Relaxed structures from a DFT study of these cases:
- an As dangling bond (backed by three Ga) with added F near the interface of HfO2 on GaAs(110)
- an As dangling bond (backed by three Ga) near the interface of HfO2 on GaAs(110)

They can include metastable forms and reference structures, such as a clean host or a free molecule. Learned potentials proposed many of the starting structures, and made any amorphous part.

A periodic cell (As48FGa48H3Hf39O78, charge -2), relaxed in r2SCAN:
217
Lattice="11.3358 0 0 0 12.0234 0 -0.0142 0.5917 27.5038" pbc="T T T"
As 7.068 0.132 0.028
Ga 8.196 2.313 0.093
As 1.301 0.126 0.336
As 6.886 4.416 0.269
As 1.379 4.053 0.444
Ga 2.877 2.065 0.452
Ga 8.721 10.393 0.484
Ga 8.527 6.176 0.631
As 7.361 8.331 0.646
Ga 2.701 10.162 0.576
As 1.325 8.094 0.725
Ga 2.666 6.049 0.794
Ga 5.894 0.202 2.239
As 9.839 2.192 2.213
Ga 0.054 0.246 2.42
As 4.347 2.135 2.433
Ga 5.704 4.196 2.422
As 4.353 10.254 2.382
Ga 0.016 4.091 2.457
As 4.354 6.224 2.511
Ga 5.741 8.251 2.513
As 9.987 6.147 2.562
As 9.993 10.262 2.562
Ga 11.295 8.212 2.701
Ga 8.567 2.168 4.348
As 1.471 0.222 4.443
As 7.127 0.179 4.394
As 1.502 4.159 4.416
As 7.123 4.158 4.435
Ga 2.913 10.249 4.416
Ga 2.963 2.168 4.458
Ga 2.896 6.194 4.499
Ga 8.524 6.163 4.518
As 7.148 8.203 4.506
Ga 8.546 10.229 4.526
As 1.507 8.217 4.563
Ga 5.741 0.179 6.426
As 9.968 2.184 6.403
Ga 0.079 4.171 6.415
As 4.297 10.214 6.446
Ga 0.072 0.197 6.478
As 4.315 2.169 6.491
Ga 5.729 4.169 6.465
As 4.318 6.182 6.5
As 9.989 6.181 6.477
Ga 0.071 8.197 6.548
Ga 5.716 8.206 6.492
As 9.998 10.204 6.505
As 1.496 4.176 8.403
As 7.173 12.182 8.423
Ga 2.897 2.158 8.503
Ga 8.577 2.179 8.464
As 7.142 4.17 8.463
Ga 2.913 6.18 8.527
Ga 8.557 6.177 8.476
As 1.495 8.182 8.532
As 7.153 8.2 8.474
Ga 2.888 10.218 8.477
Ga 8.6 10.186 8.527
As 1.448 12.204 8.513
Ga 0.093 4.165 10.393
Ga 5.774 12.193 10.438
As 4.313 2.138 10.498
As 9.974 2.192 10.501
Ga 5.706 4.154 10.472
As 9.954 6.146 10.472
As 4.343 6.195 10.524
Ga 0.062 8.12 10.534
Ga 5.713 8.229 10.464
As 4.275 10.214 10.482
As 10.024 10.157 10.54
Ga 0.052 12.214 10.573
As 1.622 4.153 12.283
Ga 8.418 6.205 12.41
Ga 2.731 10.157 12.449
As 7.319 12.201 12.373
As 7.086 4.167 12.477
As 1.484 8.058 12.532
As 7.064 8.227 12.475
Ga 2.968 2.096 12.591
Ga 8.625 2.287 12.607
Ga 3.025 6.121 12.634
Ga 8.605 10.126 12.557
As 1.424 12.202 12.614
Ga 5.607 11.971 14.01
Ga 0.079 4.387 14.098
As 9.757 6.187 14.405
Ga 11.221 8.155 14.394
As 4.051 10.129 14.413
Ga 5.697 4.122 14.519
Ga 5.636 8.217 14.502
As 4.343 2.014 14.615
As 10.092 2.446 14.595
As 9.934 10.184 14.643
Ga 11.172 12.32 14.595
As 4.32 6.145 14.737
O 1.248 5.081 15.327
F 8.317 0.574 15.451
H 6.581 8.424 15.722
O 6.173 11.253 15.741
O 7.007 4.177 15.96
O 0.426 7.995 16.305
O 0.161 0.63 16.52
Hf 8.327 5.645 16.711
Hf 4.396 11.797 16.714
Hf 1.531 6.214 16.793
Hf 7.532 11.828 17.049
O 8.648 7.944 17.181
O 5.991 1.212 17.289
Hf 10.266 9.092 17.298
O 9.028 3.883 17.355
O 6.506 6.332 17.442
O 2.674 10.673 17.417
Hf 10.42 2.377 17.51
O 3.158 1.113 17.589
Hf 6.96 2.923 17.623
O 3.178 7.423 17.583
O 2.874 4.873 17.669
O 9.053 10.696 17.817
O 8.635 1.441 17.89
O 5.097 3.775 17.886
O 0.167 5.473 17.968
Hf 4.608 5.913 17.974
O 5.22 10.468 18.108
Hf 1.288 12.158 18.082
O 1.1 2.475 18.171
Hf 3.181 2.994 18.396
Hf 3.487 9.206 18.489
O 0.171 10.348 18.622
O 8.697 6.009 18.726
Hf 7.408 7.625 18.872
O 10.59 7.914 19.015
O 10.84 0.944 19.109
O 5.199 7.839 19.204
O 7.216 11.875 19.278
Hf 10.525 5.89 19.602
Hf 9.235 11.832 19.603
O 7.148 3.289 19.668
O 10.433 3.534 19.722
O 2.068 8.861 19.881
O 7.55 9.341 19.857
O 1.917 0.703 20.033
O 4.841 5.293 19.966
O 4.351 2.136 20.058
O 2.233 3.747 20.055
Hf 5.989 10.542 20.065
O 3.83 10.483 20.225
Hf 0.095 9.128 20.336
Hf 0.683 2.397 20.442
O 7.213 6.861 20.769
Hf 8.768 3.433 20.94
Hf 5.51 3.505 20.933
O 8.896 1.324 20.983
O 0.633 6.391 21.016
O 10.099 10.604 20.988
Hf 3.501 0.561 21.23
O 9.365 5.344 21.215
Hf 5.215 6.91 21.185
Hf 2.244 5.175 21.543
O 3.253 7.083 21.51
O 5.488 11.964 21.483
O 9.999 8.052 21.675
O 5.211 8.928 21.773
Hf 3.045 9.202 21.767
O 0.068 1.314 22.109
O 0.885 3.706 22.124
O 7.185 4.39 22.119
O 4.069 4.274 22.223
O 1.061 8.969 22.244
Hf 8.147 6.348 22.525
O 7.945 11.261 22.544
O 2.871 1.846 22.594
O 5.912 2.306 22.62
O 3.056 11.091 22.64
Hf 9.25 9.671 22.73
Hf 9.542 0.867 22.922
O 9.291 3.021 22.87
Hf 0.172 7.263 23.038
O 5.854 6.587 23.117
O 7.71 8.411 23.232
Hf 6.319 12.302 23.286
O 1.722 5.899 23.362
O 9.959 6.088 23.592
Hf 0.894 2.424 23.736
Hf 5.774 8.712 23.812
O 10.255 11.153 23.772
Hf 4.181 3.055 23.919
O 3.526 8.814 23.914
Hf 7.567 3.259 23.996
O 7.85 1.257 24.16
O 10.223 8.613 24.197
O 5.566 10.661 24.21
O 4.642 1.018 24.479
O 7.774 5.417 24.463
Hf 3.462 11.478 24.577
O 10.675 1.47 24.661
O 3.965 5.106 24.723
O 1.74 12.498 24.708
O 2.397 3.251 24.818
O 0.148 4.267 24.918
O 5.87 3.606 24.962
Hf 5.772 5.762 25.126
O 0.893 7.306 25.159
Hf 2.009 5.284 25.267
Hf 9.782 5.148 25.354
O 0.982 9.888 25.363
Hf 0.004 11.717 25.41
O 5.689 7.706 25.496
Hf 2.578 8.571 25.648
O 8.775 3.451 25.788
Hf 10.755 8.614 26.074
O 3.458 10.342 26.304
O 3.131 6.798 26.42
O 9.759 6.812 26.577
O 10.023 10.468 26.605
H 3.903 2.638 26.79
H 6.449 8.86 26.949

A periodic cell (As48FGa48H3Hf39O78, charge -2), relaxed in r2SCAN:
217
Lattice="11.3358 0 0 0 12.0234 0 -0.0142 0.5917 27.5038" pbc="T T T"
As 7.062 0.118 0.023
Ga 8.192 2.297 0.076
As 1.296 0.118 0.331
As 6.883 4.399 0.259
Ga 2.873 2.056 0.449
As 1.375 4.043 0.442
Ga 8.716 10.379 0.48
Ga 8.521 6.162 0.621
As 7.354 8.319 0.639
Ga 2.695 10.152 0.568
As 1.322 8.082 0.722
Ga 2.664 6.038 0.788
Ga 5.889 0.196 2.235
As 9.833 2.186 2.207
Ga 0.049 0.242 2.415
As 4.341 2.129 2.432
Ga 5.699 4.188 2.414
As 4.346 10.249 2.379
Ga 0.008 4.086 2.453
As 4.35 6.217 2.507
Ga 5.735 8.247 2.507
As 9.979 6.143 2.556
As 9.988 10.258 2.558
Ga 11.289 8.207 2.697
Ga 8.562 2.168 4.344
As 1.463 0.223 4.442
As 7.12 0.18 4.392
As 1.495 4.159 4.413
As 7.117 4.158 4.429
Ga 2.906 10.25 4.415
Ga 2.956 2.169 4.457
Ga 2.891 6.194 4.495
Ga 8.517 6.163 4.513
As 7.141 8.204 4.502
Ga 8.54 10.229 4.52
As 1.5 8.217 4.561
Ga 5.733 0.186 6.425
As 9.959 2.19 6.402
Ga 0.071 4.177 6.413
As 4.29 10.221 6.448
Ga 0.064 0.203 6.478
As 4.308 2.176 6.492
Ga 5.723 4.176 6.46
As 4.31 6.189 6.498
As 9.982 6.188 6.473
Ga 0.064 8.204 6.548
Ga 5.709 8.212 6.487
As 9.989 10.21 6.503
As 1.488 4.188 8.401
As 7.16 12.196 8.426
As 1.441 0.193 8.514
Ga 2.889 2.171 8.503
Ga 8.568 2.191 8.465
As 7.132 4.185 8.461
Ga 2.905 6.193 8.526
Ga 8.551 6.191 8.472
As 1.488 8.196 8.533
As 7.142 8.211 8.471
Ga 2.882 10.231 8.482
Ga 8.587 10.2 8.522
Ga 0.084 4.184 10.389
Ga 5.756 12.214 10.44
As 4.297 2.159 10.505
As 9.969 2.21 10.501
Ga 5.69 4.176 10.466
As 4.317 6.215 10.535
As 9.954 6.17 10.465
Ga 0.057 8.15 10.537
Ga 5.699 8.242 10.46
As 4.266 10.231 10.492
As 10.016 10.183 10.532
Ga 0.05 12.234 10.576
As 1.594 4.174 12.293
Ga 8.414 6.226 12.395
As 7.304 12.231 12.372
As 7.083 4.192 12.458
As 7.06 8.247 12.463
Ga 2.752 10.187 12.485
Ga 8.588 10.153 12.537
Ga 2.958 2.133 12.608
Ga 8.616 2.306 12.601
Ga 2.982 6.158 12.647
As 1.454 8.113 12.556
As 1.43 12.225 12.62
Ga 5.609 12.058 14.037
Ga 0.047 4.383 14.11
As 9.736 6.197 14.401
Ga 11.173 8.186 14.412
As 4.094 10.181 14.441
Ga 5.676 4.189 14.478
Ga 5.648 8.252 14.497
As 4.334 2.082 14.63
As 10.058 2.416 14.611
Ga 11.192 12.329 14.597
As 4.301 6.199 14.726
As 9.865 10.252 14.658
O 1.236 5.094 15.316
H 6.613 8.443 15.702
O 6.268 11.388 15.746
F 7.525 1.625 15.869
O 6.965 4.298 15.918
O 0.398 8.011 16.303
O 0.149 0.636 16.527
Hf 8.303 5.656 16.706
Hf 1.499 6.208 16.797
Hf 4.424 11.814 16.785
O 8.637 7.933 17.184
Hf 7.499 11.941 17.165
O 8.949 3.848 17.338
Hf 10.236 9.09 17.307
O 6.488 6.368 17.437
O 3.106 1.121 17.53
Hf 6.921 2.898 17.484
O 2.672 10.672 17.457
O 5.834 1.126 17.6
Hf 10.428 2.415 17.559
O 3.153 7.418 17.582
O 2.845 4.876 17.671
O 5.08 3.781 17.792
O 9.015 10.7 17.768
O 0.106 5.433 17.925
Hf 4.594 5.913 17.946
O 8.727 1.385 17.983
O 5.239 10.418 18.108
Hf 1.29 12.167 18.074
O 1.109 2.487 18.165
Hf 3.184 2.989 18.374
Hf 3.49 9.19 18.497
O 8.684 5.995 18.727
O 0.086 10.37 18.66
Hf 7.397 7.606 18.883
O 10.597 7.894 19.003
O 10.901 0.947 19.14
O 5.186 7.827 19.218
O 7.267 11.804 19.288
O 7.134 3.247 19.602
Hf 10.514 5.872 19.593
Hf 9.324 11.783 19.572
O 10.432 3.501 19.68
O 4.849 5.266 19.925
O 2.052 8.872 19.878
O 7.571 9.301 19.889
O 1.95 0.7 20.02
O 4.338 2.135 20.037
O 2.234 3.742 20.045
Hf 6.005 10.497 20.078
O 3.847 10.458 20.228
Hf 0.704 2.378 20.447
Hf 0.085 9.098 20.351
O 7.199 6.826 20.767
Hf 8.75 3.381 20.882
Hf 5.526 3.485 20.891
O 8.916 1.273 20.954
O 0.629 6.374 21
O 10.115 10.58 21.026
Hf 3.522 0.552 21.221
O 9.365 5.294 21.191
Hf 5.2 6.864 21.185
Hf 2.239 5.157 21.535
O 3.241 7.065 21.49
O 5.505 11.943 21.466
O 9.993 8.019 21.672
O 5.21 8.893 21.773
Hf 3.046 9.187 21.765
O 0.082 1.289 22.106
O 0.88 3.691 22.12
O 7.185 4.358 22.083
O 4.083 4.277 22.196
O 1.062 8.942 22.25
Hf 8.153 6.311 22.505
O 2.873 1.84 22.575
O 5.91 2.281 22.595
O 3.06 11.079 22.631
O 7.936 11.225 22.551
Hf 9.241 9.643 22.736
O 9.277 2.981 22.824
Hf 9.544 0.837 22.898
Hf 0.171 7.239 23.041
O 5.849 6.558 23.113
O 7.709 8.373 23.228
Hf 6.319 12.28 23.279
O 1.722 5.881 23.358
O 9.964 6.052 23.576
Hf 0.893 2.403 23.733
Hf 5.777 8.687 23.807
O 10.246 11.129 23.778
Hf 4.184 3.047 23.888
O 3.522 8.794 23.908
Hf 7.569 3.234 23.964
O 7.852 1.235 24.144
O 10.219 8.582 24.197
O 5.561 10.639 24.203
O 7.777 5.387 24.439
O 4.639 1.004 24.461
O 10.67 1.452 24.648
Hf 3.462 11.463 24.569
O 3.965 5.089 24.714
O 1.736 12.48 24.7
O 2.403 3.233 24.803
O 5.872 3.585 24.936
O 0.149 4.244 24.917
Hf 5.775 5.739 25.112
O 0.89 7.285 25.158
Hf 9.78 5.126 25.345
Hf 2.01 5.264 25.262
O 0.975 9.869 25.359
Hf -0.003 11.701 25.403
O 5.692 7.681 25.49
Hf 2.573 8.555 25.641
O 8.773 3.43 25.771
Hf 10.751 8.596 26.074
O 3.452 10.328 26.298
O 3.128 6.784 26.415
O 9.752 6.792 26.57
O 10.018 10.45 26.603
H 3.901 2.631 26.789
H 6.44 8.858 26.944

A periodic cell (As48FGa48H3Hf39O78, charge -1, net moment 1 μB), relaxed in r2SCAN:
217
Lattice="11.3358 0 0 0 12.0234 0 -0.0142 0.5917 27.5038" pbc="T T T"
As 7.051 0.121 0.021
Ga 8.182 2.298 0.076
As 1.288 0.121 0.332
As 6.876 4.399 0.261
Ga 2.86 2.059 0.45
As 1.363 4.045 0.443
Ga 8.706 10.381 0.473
Ga 8.511 6.165 0.619
As 7.344 8.321 0.64
Ga 2.686 10.153 0.567
As 1.314 8.084 0.725
Ga 2.654 6.039 0.788
Ga 5.876 0.2 2.23
As 9.823 2.19 2.207
Ga 0.037 0.245 2.413
As 4.33 2.135 2.432
Ga 11.331 4.091 2.45
Ga 5.688 4.192 2.411
As 4.336 10.254 2.379
As 4.342 6.222 2.506
Ga 5.726 8.252 2.503
As 9.97 6.149 2.555
As 9.977 10.262 2.555
Ga 11.278 8.212 2.694
Ga 8.551 2.173 4.337
As 1.453 0.23 4.441
As 7.11 0.186 4.389
As 1.485 4.167 4.41
As 7.108 4.165 4.427
Ga 2.896 10.256 4.41
Ga 2.944 2.175 4.452
Ga 2.88 6.201 4.487
Ga 8.507 6.17 4.506
As 7.133 8.212 4.5
Ga 8.53 10.236 4.515
As 1.49 8.225 4.559
Ga 5.726 0.192 6.418
As 9.951 2.199 6.396
Ga 0.061 4.186 6.405
As 4.281 10.23 6.445
Ga 0.056 0.209 6.473
As 4.3 2.185 6.487
Ga 5.714 4.182 6.451
As 4.303 6.199 6.49
As 9.972 6.199 6.469
Ga 0.056 8.212 6.543
Ga 5.702 8.22 6.481
As 9.979 10.22 6.5
As 7.151 0.183 8.422
As 1.484 4.2 8.39
As 1.436 0.204 8.513
Ga 2.885 2.178 8.496
Ga 8.563 2.196 8.453
As 7.126 4.195 8.454
Ga 2.904 6.2 8.513
Ga 8.546 6.199 8.465
As 1.481 8.207 8.531
As 7.135 8.225 8.468
Ga 2.881 10.235 8.477
Ga 8.584 10.208 8.518
Ga 0.087 4.19 10.382
Ga 5.755 12.216 10.44
As 4.291 2.168 10.5
As 9.971 2.221 10.485
Ga 5.693 4.175 10.46
As 4.318 6.225 10.52
As 9.952 6.181 10.458
Ga 0.059 8.154 10.536
Ga 5.701 8.247 10.459
As 4.258 10.244 10.494
As 10.012 10.195 10.529
Ga 0.057 12.235 10.578
As 1.603 4.181 12.28
As 7.091 4.197 12.448
Ga 8.421 6.228 12.389
As 7.308 12.242 12.365
As 7.063 8.255 12.459
Ga 2.75 10.186 12.491
Ga 8.595 10.155 12.54
Ga 2.962 2.135 12.614
Ga 8.634 2.302 12.59
Ga 2.997 6.159 12.634
As 1.454 8.117 12.554
As 1.42 12.239 12.634
Ga 5.628 12.038 14.045
Ga 0.06 4.411 14.109
As 9.735 6.206 14.398
Ga 11.185 8.178 14.421
As 4.101 10.181 14.437
Ga 5.698 4.176 14.484
Ga 5.656 8.25 14.497
As 4.363 2.081 14.611
As 10.076 2.434 14.586
Ga 11.18 12.318 14.629
As 4.322 6.193 14.696
As 9.87 10.244 14.652
O 1.259 5.134 15.294
H 6.611 8.441 15.707
O 6.278 11.382 15.748
F 7.546 1.619 15.869
O 6.976 4.292 15.914
O 0.4 8.013 16.303
O 0.147 0.634 16.53
Hf 8.309 5.66 16.715
Hf 1.5 6.208 16.814
Hf 4.434 11.805 16.799
O 8.64 7.924 17.184
Hf 7.509 11.939 17.173
O 8.953 3.845 17.338
Hf 10.239 9.083 17.321
O 6.49 6.36 17.435
O 3.11 1.121 17.513
Hf 6.928 2.894 17.491
O 2.682 10.668 17.461
O 5.84 1.124 17.598
Hf 10.435 2.425 17.594
O 3.159 7.41 17.572
O 2.849 4.869 17.666
O 5.085 3.777 17.785
O 9.024 10.698 17.764
O 0.096 5.417 17.915
O 8.732 1.385 17.989
Hf 4.601 5.903 17.959
O 5.247 10.414 18.112
Hf 1.296 12.161 18.078
O 1.117 2.48 18.167
Hf 3.189 2.982 18.38
Hf 3.496 9.18 18.503
O 8.685 5.99 18.731
O 0.093 10.364 18.662
Hf 7.394 7.6 18.892
O 10.605 7.885 19.002
O 10.907 0.941 19.146
O 5.187 7.816 19.218
O 7.273 11.798 19.289
O 7.137 3.244 19.603
Hf 10.517 5.864 19.597
Hf 9.328 11.779 19.581
O 10.436 3.489 19.676
O 4.855 5.258 19.926
O 2.057 8.863 19.878
O 7.577 9.296 19.887
O 1.959 0.695 20.016
O 4.343 2.13 20.033
O 2.237 3.739 20.047
Hf 6.009 10.493 20.088
O 3.855 10.449 20.23
Hf 0.091 9.089 20.358
Hf 0.714 2.369 20.46
O 7.2 6.819 20.77
Hf 8.752 3.376 20.889
Hf 5.529 3.476 20.899
O 8.921 1.268 20.956
O 0.633 6.37 20.996
O 10.12 10.573 21.027
Hf 3.527 0.548 21.227
O 9.37 5.287 21.191
Hf 5.201 6.853 21.196
Hf 2.239 5.153 21.539
O 3.243 7.059 21.491
O 5.508 11.94 21.469
O 9.996 8.013 21.673
O 5.215 8.884 21.774
Hf 3.051 9.181 21.77
O 0.085 1.284 22.112
O 0.878 3.688 22.123
O 7.189 4.353 22.085
O 4.089 4.278 22.196
O 1.067 8.936 22.251
Hf 8.155 6.306 22.51
O 7.936 11.22 22.55
O 2.873 1.841 22.57
O 5.91 2.276 22.597
O 3.062 11.076 22.633
Hf 9.242 9.638 22.738
O 9.278 2.976 22.829
Hf 9.544 0.833 22.904
Hf 0.171 7.236 23.047
O 5.852 6.551 23.118
O 7.711 8.366 23.229
Hf 6.32 12.276 23.285
O 1.722 5.878 23.361
O 9.965 6.045 23.577
Hf 0.889 2.403 23.742
Hf 5.78 8.684 23.811
O 10.245 11.124 23.781
Hf 4.183 3.045 23.89
O 3.524 8.789 23.91
Hf 7.571 3.23 23.971
O 7.853 1.23 24.149
O 10.219 8.578 24.197
O 5.56 10.636 24.207
O 7.779 5.383 24.443
O 4.637 1.002 24.461
Hf 3.46 11.462 24.573
O 10.667 1.448 24.653
O 3.964 5.087 24.717
O 1.735 12.48 24.703
O 2.403 3.23 24.806
O 5.872 3.581 24.938
O 0.149 4.239 24.919
Hf 5.775 5.735 25.117
O 0.888 7.281 25.162
Hf 9.781 5.124 25.35
Hf 2.01 5.262 25.265
O 0.973 9.866 25.362
Hf -0.004 11.698 25.406
O 5.692 7.677 25.494
Hf 2.572 8.553 25.641
O 8.773 3.428 25.777
Hf 10.748 8.594 26.076
O 3.448 10.327 26.301
O 3.125 6.782 26.419
O 9.746 6.792 26.573
O 10.013 10.448 26.605
H 3.895 2.636 26.796
H 6.427 8.853 26.947

A periodic cell (As48FGa48H3Hf39O78), relaxed in r2SCAN:
217
Lattice="11.3358 0 0 0 12.0234 0 -0.0142 0.5917 27.5038" pbc="T T T"
Ga 8.205 2.273 0.113
As 1.25 0.108 0.304
As 6.897 4.377 0.286
Ga 2.837 2.046 0.434
As 1.33 4.037 0.43
Ga 8.694 10.376 0.486
Ga 8.505 6.163 0.629
As 7.343 8.319 0.645
Ga 2.657 10.154 0.579
As 1.294 8.078 0.717
Ga 2.628 6.026 0.798
Ga 5.852 0.185 2.199
As 9.817 2.176 2.208
Ga 0.021 0.23 2.401
As 4.305 2.116 2.412
Ga 5.666 4.171 2.412
As 4.317 10.239 2.367
Ga 11.315 4.082 2.456
As 4.324 6.202 2.498
Ga 5.702 8.235 2.491
As 9.959 6.136 2.557
As 9.967 10.25 2.552
Ga 11.259 8.198 2.696
As 7.087 0.165 4.35
Ga 8.522 2.152 4.324
As 1.443 0.208 4.414
Ga 2.928 2.155 4.438
As 1.472 4.145 4.405
As 7.087 4.143 4.416
Ga 2.879 10.236 4.399
Ga 8.48 6.15 4.498
Ga 2.865 6.178 4.483
As 1.48 8.203 4.546
As 7.109 8.189 4.481
Ga 8.501 10.214 4.495
Ga 0.03 0.181 6.431
Ga 5.702 0.17 6.373
As 9.935 2.173 6.368
Ga 0.038 4.163 6.394
Ga 5.696 4.159 6.438
As 4.268 10.201 6.424
As 4.284 2.161 6.466
As 4.286 6.17 6.482
As 9.952 6.169 6.452
Ga 0.025 8.185 6.516
Ga 5.679 8.192 6.46
As 9.957 10.192 6.466
Ga 8.536 2.174 8.406
As 1.459 4.17 8.383
As 7.108 4.17 8.441
Ga 8.531 6.173 8.447
As 7.121 8.186 8.437
Ga 2.845 10.195 8.437
As 7.136 12.174 8.366
Ga 2.853 2.154 8.459
Ga 2.867 6.177 8.49
As 1.453 8.171 8.497
Ga 8.558 10.174 8.474
As 1.421 12.192 8.454
Ga 5.675 12.167 10.323
As 10.003 2.189 10.431
Ga 0.083 4.203 10.384
Ga 5.617 4.181 10.401
As 9.946 6.163 10.443
Ga 5.68 8.2 10.411
As 4.234 10.177 10.442
As 4.26 2.139 10.458
As 4.261 6.209 10.509
Ga 0.073 8.13 10.524
As 10.004 10.141 10.475
Ga 0.042 12.169 10.496
Ga 8.316 2.255 12.178
As 7.237 12.127 12.225
As 1.588 4.174 12.302
As 6.989 4.223 12.412
Ga 8.421 6.196 12.36
As 7.042 8.201 12.413
Ga 2.795 10.147 12.472
Ga 8.579 10.079 12.455
As 1.453 12.177 12.505
Ga 2.942 2.124 12.56
As 1.457 8.092 12.567
Ga 3.006 6.156 12.673
Ga 5.633 12.089 13.962
F 8.96 2.484 14.159
Ga 0.151 4.484 14.189
As 9.7 6.138 14.41
Ga 11.149 8.149 14.402
As 4.153 10.194 14.437
Ga 5.683 4.176 14.518
Ga 5.704 8.254 14.485
Ga 0.007 11.984 14.478
As 4.325 2.073 14.576
As 9.762 10.159 14.602
As 4.352 6.212 14.758
As 10.636 2.302 15.007
O 1.317 5.343 15.305
O 6.455 11.677 15.621
H 6.701 8.476 15.662
O 6.987 4.199 15.947
O 0.641 12.064 16.226
O 0.38 8.074 16.306
Hf 8.267 5.716 16.742
Hf 4.387 11.914 16.672
Hf 1.508 6.33 16.883
O 8.652 7.964 17.221
Hf 10.253 9.118 17.336
O 6.488 6.381 17.443
Hf 7.27 11.704 17.383
O 3.127 1.194 17.522
O 5.845 1.231 17.483
O 8.876 3.936 17.46
O 8.499 1.418 17.605
Hf 6.879 2.938 17.608
O 2.818 10.749 17.56
Hf 10.261 2.539 17.749
O 2.824 4.956 17.727
O 3.196 7.511 17.669
O 5.035 3.828 17.841
O 9.013 10.735 17.777
O 0.086 5.46 17.936
O 5.441 10.534 17.861
Hf 4.591 5.965 18.008
Hf 1.306 12.18 18
O 1.031 2.442 18.059
Hf 3.158 3.037 18.368
Hf 3.737 9.303 18.54
O 8.687 6.058 18.768
O 0.028 10.425 18.751
O 10.787 0.943 19.017
Hf 7.401 7.646 18.952
O 10.695 7.928 19.017
O 5.267 7.809 19.262
O 7.314 11.845 19.494
Hf 10.525 5.931 19.616
Hf 9.385 11.668 19.614
O 7.13 3.238 19.675
O 10.426 3.516 19.712
O 2.162 9.078 19.899
O 7.748 9.338 19.908
O 1.922 0.728 20.017
O 4.313 2.18 20.047
O 2.179 3.745 20.026
O 4.892 5.259 19.983
O 4.192 10.416 20.263
Hf 0.172 9.132 20.392
Hf 0.7 2.378 20.455
Hf 6.287 10.542 20.617
O 7.233 6.871 20.841
O 9.001 1.279 20.956
Hf 8.751 3.416 20.954
Hf 5.505 3.473 20.965
O 0.661 6.393 21.008
O 10.163 10.607 21.132
Hf 3.486 0.602 21.244
O 9.386 5.31 21.216
Hf 5.242 6.818 21.276
Hf 2.244 5.163 21.549
O 3.274 7.077 21.475
O 5.444 12.15 21.599
O 10.035 8.039 21.687
Hf 3.124 9.183 21.776
O 5.29 8.849 21.885
O 0.166 1.273 22.115
O 0.888 3.682 22.121
O 7.209 4.362 22.13
O 4.078 4.292 22.241
O 1.139 8.916 22.265
O 7.542 10.888 22.335
O 2.898 1.872 22.608
Hf 8.167 6.285 22.582
O 3.06 11.081 22.599
O 5.925 2.342 22.716
Hf 9.192 9.589 22.746
Hf 9.656 0.9 22.877
O 9.306 3.001 22.865
Hf 0.19 7.248 23.067
O 5.864 6.519 23.192
O 7.737 8.284 23.348
O 1.751 5.879 23.37
Hf 6.255 12.289 23.405
O 9.981 6.05 23.616
Hf 0.942 2.421 23.766
O 10.013 11.15 23.824
Hf 5.8 8.668 23.919
O 3.537 8.817 23.95
Hf 4.213 3.058 23.964
Hf 7.58 3.201 24.02
O 7.901 1.153 24.056
O 10.25 8.601 24.187
O 5.535 10.621 24.305
O 4.597 0.979 24.508
O 7.8 5.341 24.492
O 10.7 1.455 24.626
Hf 3.415 11.416 24.579
O 1.712 12.461 24.688
O 3.995 5.063 24.775
O 2.42 3.227 24.854
O 0.173 4.226 24.902
O 5.906 3.548 25.031
Hf 5.806 5.702 25.203
O 0.885 7.28 25.165
Hf 2.024 5.265 25.288
O 0.957 9.883 25.335
Hf 9.805 5.093 25.381
Hf 11.295 11.678 25.41
O 5.68 7.639 25.573
Hf 2.552 8.549 25.671
O 8.805 3.378 25.791
Hf 10.732 8.581 26.089
O 3.42 10.323 26.318
O 3.112 6.777 26.424
O 9.743 6.787 26.57
O 10.01 10.432 26.61
H 3.885 2.611 26.791
H 6.432 8.879 26.95
As 7.037 0.705 27.5
